At the r2SCAN meta-GGA level, Pd3Te2 (space group R32, no. 155) shows a ħω_p of 3.7 eV, an RMS Fermi speed of 0.59 ×10⁶ m/s, an electron–phonon coupling-weighted log-average phonon energy ħω_log of 13 meV, a root-mean-square phonon energy ħω_2 weighted by electron–phonon coupling of 15 meV, a λ⟨(ħω)²⟩ of 47 meV² and a phonon energy ħω where cumulative λ(ω) reaches λ/2 of 14 meV.
At the r²SCAN + spin-orbit coupling level, p-type carriers in BaGaTaO5 (space group C2/c, no. 15) shows a Seebeck coefficient α for a doping density of 1e+18/cm³ at 900 K of 832 μV/K, a Seebeck coefficient α for a doping density of 1e+19/cm³ at 900 K of 634 μV/K, a Seebeck coefficient α for a doping density of 1e+20/cm³ at 900 K of 436 μV/K and a Seebeck coefficient α for a doping density of 1e+21/cm³ at 900 K of 241 μV/K.
At the r²SCAN+rVV10 level, CdIn4As4Se (space group R3m, no. 160) (at 300 K) shows a single-grain lattice thermal conductivity κ_l (a axis, 100 nm grain) of 4.9 W/(m K), a grain-interior phonon thermal conductivity parallel to b at 100 nm grain size of 4.9 W/(m K) and a phonon thermal conductivity in the c direction inside one 100 nm grain of 2.7 W/(m K).
According to r²SCAN+rVV10, MgZn2Te3 (space group Cc) has a highest phonon frequency ω_max of 276 cm-1, a frequency of the uppermost LO branch as q → 0 of 276 cm-1, a mean vibrational frequency of 139 cm-1, a Debye temperature Θ_D based on the mean phonon frequency ⟨ω⟩ of 266 K, a widest gap in the phonon density of states of 56 cm-1 and a vibrational energy at 0 K of 25.8 meV per atom.
At the r2SCAN meta-GGA level, TbSF (space group P4/nmm) (at 600 K) shows a median free path of the heat carriers of 10 nm, a median group speed of heat-conducting phonon modes of 2.7 km s⁻¹ and a median τ of heat-carrying phonons of 3.4 ps.
According to r2SCAN meta-GGA, MgHgZn2S4 (space group I-42m, no. 121) has an rms displacement of S along c at 298 K of 0.100 Å and an rms displacement of S perpendicular to c at 298 K of 0.101 Å.
At the r²SCAN+rVV10 and PBEsol+U level, MgMnTe2 (space group P-4m2, no. 115) shows a maximum longitudinal piezoelectric stress coefficient of 0.12 C m⁻², a largest longitudinal piezoelectric charge coefficient of 3.4 pC/N, a maximum shear piezoelectric coefficient d of 6.5 pC/N, an unsigned hydrostatic piezo coefficient d_h of 0.0 pC/N, a largest longitudinal piezoelectric voltage constant of 46.1 mV m/N and a highest thickness coupling coefficient k_t² of 0.3 %.
At the r2SCAN meta-GGA level, rhombohedral KNbO3 (space group R3m) shows a largest electro-optic tensor element r_ij of 40.4 pm/V, a (n³r)_max of 426 pm/V and a highest n³r normalized by the relative permittivity in the field direction of 14.6 pm/V.